Calculated properties

TaN(001)/a-Al2O3/TaN(001) sandwich structure, the stack's interface 2 | hybrid DFT (HSE06) (remark: one small model of the interface; this method failed its lab check) | E_CBM(oxide) − EF 0.92 eV
amorphous In-Ga-Zn oxide (In:Ga:Zn = 2:1:1), O atom (bonded to 3 In and 1 Zn; 3.28 Å from the defect) at an O vacancy (charge +2; the missing O was bonded to 2 In and 1 Zn; nearest metals In at 2.5 Å, In at 2.5 Å, Zn at 2.6 Å, Ga at 2.7 Å and Ga at 3.4 Å) | DFT (r2SCAN) (remark: not checked against measurements; a learned potential made the glass; without the cell's charged background, about 0.2 eV higher per unit of positive charge; with the core hole its sign may differ) | O 1s BE shift (initial state only) vs. mean O BE of the defect-free film -0.25 eV | O 1s binding energy shift in the initial-state approximation, relative to the same atom without the defect -0.28 eV
cyclo[C(CH2)CHCHCHCH] adsorbate on PtSi(011) with Si termination (axes b < a < c) | optB88-vdW//rev-vdW-DF2 (remark: the same calculation in rev-vdW-DF2 missed its lab check) | binding energy to the surface (negative if bound) -2.76 eV | ΔE_form (ref. CH4(g) and H2(g)) 5.01 eV
beta-Mo2N (001) (clean surface), surface Mo atom (bonded to 3 N; 0.3 Å below the surface's top heavy atom; one of 8 alike) | r2SCAN ΔSCF on r2SCAN+rVV10 geometries (remark: its lab check passed, but had no case like this; its calibration, in a metal, may not carry over) | Mo 3d5/2 BE (vs. EF, one-point calibration to experiment) 228.24 eV